Computed values

Compound & Symmetry & Theory & Remark & E$_f$ [eV atom⁻¹] \\
\hline
CaMnBr5Cl & P1 & DFT-LDA & doubtful: it includes the strain energy of another functional's geometry & -1.53 \\